Calculated properties

MgPb [P4/mmm], (110)-oriented surface, 15.7 Å thin film | PW91 (remark: doubtful: it includes the strain energy of another functional's geometry) | surface energy σ: 0.45 J/m^2
CdIn₄O₈Zn [F4̄3m] | PBE (remark: doubtful) | ε(0): 12.2
CSiV₂ [R3̄m], (112̄0)-oriented surface, 8.6 Å thin film | PBEsol | theoretical energy gap: 0.00 eV
GdAgS2 [R3m] | PBE (remark: doubtful: the gap is so narrow that the bands may be inverted) | m_h* (harmonic average over directions): 0.721 m_0
PdNi5 [P2/m] | PBEsol | average DOS within approximately ±0.2 eV of the Fermi level: 1.660 states/eV per atom | spin polarization ratio near the Fermi energy: -78.98 % | maximum spin magnetic moment on a single atom: 0.687 μ_B
C₅Si₃W₂ [P3m1] | PBE | average DOS within approximately ±0.4 eV of the Fermi level: 0.358 states/eV per atom
BST50 [Fm3̄m] | PBE | theoretical energy gap: 1.85 eV [experiment: Ba0.5Sr0.5TiO3 (alloy, Pm-3m): optical gap = 3.2 eV (film, spin-coated at 8000 rpm on Si(100), annealed 850 C, reflectance Tauc plot)]
PbSSeSn, 2D sheet | HSE06@PBE (remark: doubtful) | electron affinity (EA): 3.20 eV
La3ScGe3 [P-6m2], (11-20) surface, 9.4 Å film | vdW-DF2 (remark: doubtful: it includes the strain energy of another functional's geometry) | surface energy σ: 1.00 J/m^2
As₅Ga₄In [R3m] | PBEsol | lowest ω_opt(Γ) (< 0 if imaginary): 36.47 cm⁻¹
WC-type chromium monocarbide, (112̄0)-oriented surface, 8.0 Å thin film | optB88-vdW (remark: doubtful: it includes the strain energy of another functional's geometry) | surface energy σ: 3.89 J/m^2
rhombohedral bismuth, (112̄0)-oriented surface, 11.3 Å thin film | PBEsol (remark: doubtful) | average DOS within approximately ±0.2 eV of the Fermi level: 0.113 states/eV per atom
Mg3HgO4 [Cmmm] | PBE | a-axis lattice constant: 6.365 Å | unit-cell parameter b: 8.903 Å | lattice parameter c: 3.138 Å
CO₈Si₃ [C2] | r2SCAN | m_e*: 0.52 m_0
CdMgS₃Zn [P3m1], neutral interstitial hydrogen atom, 24-site supercell | PBEsol | displacement d_max of the most displaced host atom: 0.564 Å
Ba4Zr3TiO12 [Im-3m] | r2SCAN+D3(BJ)-ATM | mean atomic volume: 14.2 Å^3/atom
HfO2 [Pca21], (100) surface, 10.5 Å film | PBE | average nearest-neighbor distance: 2.010 Å | slab thickness between the outermost nuclei: 10.25 Å | closest atom–atom distance: 1.965 Å
LiMgSn [F4̄3m], (110)-oriented surface, 11.2 Å thin film | PBEsol | surface energy σ: 0.36 J/m^2
half-Heusler GeHfPt, (110)-oriented surface, 6.5 Å thin film | PET-MAD-S 1.6 (machine-learned potential) | surface energy σ: 2.10 J/m^2
Cd₂Se₂TeZn [Cm], neutral selenium vacancy (next to 1 Cd and 3 Zn), 36-site supercell | HSE06 | theoretical widest gap in the density of states around E_F: 1.782 eV | theoretical gap between the highest occupied and lowest unoccupied levels: 1.782 eV
CGe₂Si [P3m1], (112̄0)-oriented surface, 7.2 Å thin film | PBE | E_vac − E_VBM: 4.71 eV
MoVS2Se2 [P-6m2], neutral V vacancy, 24-atom cell, from the pure elements | MACE-MPA-0 (machine-learned potential) (remark: doubtful: it includes the strain energy of another functional's geometry) | formation energy: 3.46 eV
TlIn [R-3m] | PBE | average DOS within approximately ±0.4 eV of the Fermi level: 0.571 states/eV per atom
germanium nitride [I4̄3d], neutral interstitial fluorine atom, 28-site supercell | PBE+D3(BJ) | net spin magnetization integrated over the cell: 1 μ_B | maximum spin magnetic moment on a single atom: 0.093 μ_B